Computed values

SnNb$_{4}$Sc$_{4}$Ge$_{3}$ [I4mm, no. 107] | HISS+SOC | theoretical E$_{g}$ 0.00 eV
PbSnMg$_{2}$PAs$_{3}$ [P1, no. 1] | PET-OMAD-S (machine-learned potential) | VRH shear modulus G 19.65 GPa | E$_{Hill}$ 51.81 GPa | highest zone-center phonon frequency of the computed cell 335.0 cm⁻¹ | ΔE$_{mix}$ vs. C2 Mg$_{2}$Sn$_{2}$PAs$_{3}$ and C2 Mg$_{2}$Pb$_{2}$PAs$_{3}$ 1.517 meV atom⁻¹ | Poisson's ratio from the Hill-averaged bulk and shear moduli 0.318 | longitudinal wave speed c$_{L}$ in a polycrystal 3.937 km/s
I$_{3}$F [Cmc2$_{1}$, no. 36] | PET-MAD-S 1.6+D3(BJ) (machine-learned potential) | formation energy per atom -0.68 eV atom⁻¹
InTlRb$_{2}$Br$_{4}$ [P2/m, no. 10] | r2SCAN (remark: doubtful) | m$_{h}$* (harmonic average over directions) 2.359 m_e
SnPbSr$_{2}$O$_{6}$ [P2$_{1}$/c, no. 14], pressurized to 4 GPa | HSE06 (remark: without LO-TO splitting) | highest Γ-point phonon frequency 726 cm⁻¹
Ru$_{2}$HfZr [P4/mmm, no. 123] | PET-OMat-S (machine-learned potential) | lowest q = 0 optical phonon frequency ν$_{opt}$ (minus sign if imaginary) 97.05 cm⁻¹
TaMo2CN2 [Cm] | WC | density of electronic states g(E) within roughly 0.2 eV on either side of the Fermi level 0.298 states/eV per atom
GaCu$_{4}$Y [Cmmm, no. 65] | TM | density of electronic states g(E) within roughly 0.2 eV on either side of the Fermi level 0.483 states/eV per atom
Pd$_{3}$TeSe$_{5}$ [P3m1, no. 156] | HSE06+D3(BJ) | volume per atom 19.2 Å3/atom
TiSiO$_{4}$ [I$\bar{4}$m2, no. 119] | PBEsol | VRH shear modulus G 25.70 GPa | E$_{Hill}$ 71.81 GPa | highest zone-center phonon frequency of the computed cell 1140 cm⁻¹ | Poisson's ratio from the Hill-averaged bulk and shear moduli 0.397 | longitudinal wave speed c$_{L}$ in a polycrystal 8.944 km/s | S-wave velocity of the polycrystalline material 3.698 km/s
HgCd$_{2}$MgSe$_{4}$ [I$\bar{4}$2m, no. 121], +2.4% (001) biaxial strain, out-of-plane dimension fixed | DD-r²SCANH | theoretical direct band gap 1.708 eV
CuNiIr [P3m1, no. 156], lattice parameters set to CoNiCu values | PBEsol+DMFT | theoretical E$_{g}$ 0.00 eV
GaCu$_{2}$BS$_{4}$ [I$\bar{4}$, no. 82] | PBEsol | formation energy per atom -0.52 eV atom⁻¹
CuSc$_{3}$O$_{6}$ [P$\bar{1}$, no. 2] | M06-2X | theoretical direct band gap 5.723 eV
Cd2SiS4 [I-42m] | HSE06 | formation energy per atom -0.78 eV atom⁻¹
AlAsO$_{4}$ [P2$_{1}$, no. 4] | PBEsol+D3(BJ) (remark: doubtful) | m$_{h}$* (harmonic average over directions) 3.149 m_e